Computed values

| compound | space group | system | functional | remark | result |
|---|---|---|---|---|---|
| amorphous indium gallium oxide (1:5 In:Ga) with one O replaced by Cl | - | oxygen position formerly bound to four gallium atoms at 1.89, 1.93, 2.06 and 2.28 Å, Fermi level at the bottom of the conduction band, relative to half a molecule each of Cl2 and O2 | HISS | a learned potential made the glass; not checked against measurements; one site in one model; includes a lasting rearrangement of the glass; a lower form of another sort isn't counted | charged-state formation energy (q = +1) 2.28 eV |
| 4H-CSi | - | fluorine at the carbon position neighboring a missing silicon atom, 4H polytype, charge +1, spin 1, on the hexagonal site of Si and the quasi-cubic site of C, about Cs symmetry, nucleus: C with 3 Si at 1.83 Å, with the most spin, mean of 3 alike | PBEsol on HSE06 geometries | - | isotropic HFCC for ¹³C 54.8 MHz; dipolar ¹³C hyperfine coupling constant T (A∥ = a_iso + 2T) 20.4 MHz; ∫(ρ↑ − ρ↓) dV over the atom's Voronoi cell 0.482 electrons |
| rocksalt CTi | Fm-3m, No. 225 | v_{C}-mediated O_{C} diffusion, path: the lowest for long-range travel | RPBE | a rival form or path lies close; not checked against measurements | migration volume ΔVm = ∂Em/∂P 5.4 Å³; strain derivative of the migration barrier for biaxial strain in the (001) plane (tensile positive), minimum over orientations -171 meV/%; maximum ∂Em/∂ε_biax over orientations, (001) plane, tensile strain positive -97 meV/%; lower limit over orientations of the slope of hopping barrier versus tensile strain, uniaxial loading along [100] -69 meV/%; upper limit over orientations of the slope of hopping barrier versus tensile strain, uniaxial loading along [100] -10 meV/% |
| beta-Si3N4 | P63/m | Al on Si's site next to Si on N's site, charge +2, C1 symmetry, local vibrational mode: the 2nd highest of 3, mostly of atoms other than the defect's Al, in a phonon gap | DFT (r2SCAN) | - | fraction of the mode's kinetic energy on one N atom 2.06 Å from the defect Al atom 0.34; squared amplitude of the normalized mass-weighted eigenvector on a N atom close to the defect 0.26; squared amplitude of the normalized mass-weighted eigenvector on a Si atom close to the defect 0.08; fraction of the mode's kinetic energy on one N atom 1.89 Å from the defect Al atom 0.06 |
| I⁺ fragment ion production via e⁻ + TeHI → TeH + I⁺ + 2e⁻ in the gas phase | - | - | B2GP-PLYP-D3(BJ)//ωB97X-D3(BJ) | not checked against measurements | thermodynamic threshold energy at 0 K 11.82 eV |
| amorphous form of HfF4 | - | ligand transfer F* + Si(CH3)4 → CH3* + SiF(CH3)3, which hands CH3 to a top Hf atom (originally bonded to 6 F), surface unit cell of 1.39 nm² | r²SCAN+rVV10 | one site of one small amorphous model | Bader charge of the reacting F at the TS -0.79 e; Bader charge of the reacting Hf at the TS 2.81 e; Bader charge of the reacting Si at the TS 2.88 e; Bader charge of the reacting C at the TS -0.60 e |
| OH-terminated α-Al2O3(0001) with 15.3 bridging OH nm⁻² | - | band of the rock of CH3 bonded to Si (mixed with the bend of OH bonded to two Al; the higher in wavenumber of 2 such; 4 modes per cell) at the reacting site after the step O-H* + SiMe2(NMe2)2 → O-SiMe2(NMe2)* + HNMe2, 1.4 nm² supercell | r²SCAN+rVV10 | such values missed their lab check in r2SCAN+rVV10; the product may have lower forms | position of the band's lowest-lying mode in the harmonic approximation 744 cm-1; harmonic wavenumber of the highest mode in the band 834 cm-1; harmonic wavenumber for polarization perpendicular to the surface 812 cm-1; harmonic wavenumber for an electric field parallel to the surface 802 cm-1 |
| ZB InP | - | zirconium at the indium position, charge state +1 | DFT (r2SCAN) | - | distance between Zr and its 4 nearest P neighbours 2.54 angstrom; radial force constant kr between Zr and each of its 4 nearest P neighbours 7.5 eV/Å² |
| diamond cubic Si | Fd-3m, No. 227 | palladium on a lattice site, charge -1, spin 1/2, about C1 symmetry, nucleus: Si with 4 Si at 2.35 to 2.38 Å, 3.67 Å from the atom with the most spin, mean of 2 alike | hybrid DFT (HSE06) | not the lowest state that a search found; the ground state is unsure | ∫(ρ↑ − ρ↓) dV over the atom's Voronoi cell 0.020 electrons; s-orbital spin population in the atom's PAW sphere 0.002 electrons; Np↑ − Np↓ in the atom's PAW sphere 0.007 electrons |
| elementary step HCl* + O* → OH* + Cl* on Al3Sc(111) with mixed Al/Sc termination | - | - | optB88-vdW//rev-vdW-DF2 | the same calculation in rev-vdW-DF2 missed its lab check | activation energy Ea (reference: reactants adsorbed separately) 0.16 eV |
| gaseous SbEt2 | - | - | ωB97M-V//PBE0-D3(BJ) | - | multiplicity (2S + 1) of the ground state 2 |
| non-polar orthorhombic (Pbcn) HfO2 with Ce on 12.5% of the cation sites, with the dopants clustered on neighbouring sites | - | no external stress, supercell composition Hf28Ce4O64 | DFT (r2SCAN) | - | short lattice constant of the pseudocubic cell 4.986 angstrom; pseudocubic lattice parameter bpc, with apc ≤ bpc ≤ cpc 5.252 angstrom; longest pseudocubic lattice constant 5.724 angstrom |
| decomposition of adsorbed Mo(CH3)I3 to adsorbed MoI3 and adsorbed CH3 on the Mo(110) surface | - | - | harmonic transition-state theory on rev-vdW-DF2 | this method missed its lab check on barriers; DFT didn't follow the whole path; the saddle is mainly another motion than the bond's breaking; further bonds break past the saddle | log₁₀ of the forward rate constant kf (s⁻¹) at 200 °C 6.6; log₁₀ of the forward rate constant kf (s⁻¹) at 300 °C 7.6; log₁₀ of the forward rate constant kf (s⁻¹) at 400 °C 8.3 |
| gas-phase dissociative ionization e⁻ + MoO2Cl(OMe) → MoOCl(OMe) + O⁺ + 2 e⁻ | - | - | B2GP-PLYP-D3(BJ)//ωB97X-D3(BJ) | not checked against measurements | thermodynamic threshold energy at 0 K 20.28 eV |
| gaseous Mo(iPrCp)H2⁺ | - | triplet, rearranged, cation of: dihydrido(isopropylcyclopentadienyl)molybdenum | PBE0-D3(BJ)//ωB97X-D3(BJ) | - | electronic energy difference (singlet minus triplet) 0.22 eV; Eel(quintet) − Eel(triplet) 0.31 eV |
| gas-phase reaction WHBr4 → WBr3 + HBr | - | - | ωB97M-V//PBE0-D3(BJ) | not checked against measurements | enthalpy change of the reaction at 298 K 121.4 kJ/mol; Gibbs free energy of reaction at 298 K and 1 bar 77 kJ/mol; Gibbs free energy of reaction at 500 K and 1 bar 46 kJ/mol; Gibbs free energy of reaction at 700 K and 1 bar 15 kJ/mol |
| aqueous conversion of [Ce(C3H3O4)(H2O)7]²⁺ (capped square antiprismatic, doublet, ligand bound by 2 carboxyl O, protonated at carboxyl O) to [Ce(C3H3O4)(H2O)7]²⁺ (square antiprismatic, doublet, ligand bound by 1 carboxyl O, protonated at carboxyl O) | - | ligand, in any protonation state: malonate | r²SCAN-D4/SMD//B3LYP-D4 with no outer waters | not checked against measurements; Ce's f orbital was held fixed, which can move it by several kJ/mol | standard free energy change ΔG° at 25 °C 2.2 kJ/mol |
| amorphous-phase In2O3 | - | O atom (bonded to 4 In; 2.76 Å from the defect) at an O vacancy holding one H (charge +1; as H on metal; the missing O was bonded to 4 In; nearest metals In at 2.0 Å, In at 2.5 Å, In at 2.6 Å, In at 3.0 Å and In at 3.7 Å) | LAK on r²SCAN geometries | such values missed their lab check; a learned potential made the glass | ¹⁷O quadrupole coupling constant (C_Q) 3.26 MHz |
| pair of neutral Au and Bi atoms in vacuum | - | lowest potential curve found, separated-atom asymptote set to zero | scalar-relativistic CCSD(T) | not checked against measurements | interatomic potential energy U(r) at r = 0.9 Å 655.9 eV; interatomic potential energy U(r) at r = 1 Å 413.8 eV; interatomic potential energy U(r) at r = 1.1 Å 266.3 eV |
| chlorine loss from adsorbed SiHCl (SiHCl* → SiH* + Cl*) on the Mo/Si-terminated (110) slab of tetragonal MoSi2 | - | - | RPBE//rev-vdW-DF2 | - | Ea from the adsorbed reactant 0.24 eV |
| gaseous SnOBr2 | - | name: dibromooxotin | PBE0-D3(BJ)//ωB97X-D3(BJ) | not checked against measurements | IE_v 9.83 eV; IE_ad 9.40 eV; vertical electron affinity (VEA) 1.79 eV; adiabatic electron affinity EA_ad 3.06 eV; anion vertical detachment energy 3.92 eV |
| gaseous TeI4 | - | name: tellurium tetraiodide | binary-encounter-Bethe (BEB) theory on Hartree-Fock orbitals with an ωB97M-V threshold | not checked against measurements | total electron ionization cross section at 70 eV 24.8 Å²; total electron ionization cross section at 100 eV 22.5 Å²; total electron ionization cross section at 200 eV 16.2 Å²; total electron ionization cross section at 500 eV 8.78 Å²; total electron ionization cross section at 1000 eV 5.15 Å² |
| Al7InN8 | Cm, No. 8 | calcium at the indium position, atomically ordered alloy | hybrid DFT (HSE06) | a lower state may be missing; not checked against measurements | emission bandwidth at 300 K for electron capture by a center of charge 0 0.61 eV |
| amorphous mixed oxide of indium, gallium and zinc in the atomic proportions 5:1:6 | - | O atom (neighbours Zn at 1.91 Å (which has 3 O), Ga at 2.00 Å (5 O), In at 2.20 Å (7 O), In at 2.55 Å (5 O); 2.71 Å from the defect) at an O vacancy holding one H (charge -1; as H on metal; the missing O was bonded to 3 In; nearest metals In at 1.9 Å, In at 2.2 Å, In at 2.4 Å, In at 2.5 Å and Ga at 3.6 Å) | r²SCAN ΔSCF | not checked against measurements; a learned potential made the glass; it may ionize in a larger cell; metals trap two of the electrons, and in HSE06 such forms are almost never as stable as charge +1; includes a lasting rearrangement of the glass; without the cell's charged background, about 0.2 eV higher per unit of positive charge | ΔBE(O 1s) relative to the O mean in the defect-free film 0.07 eV |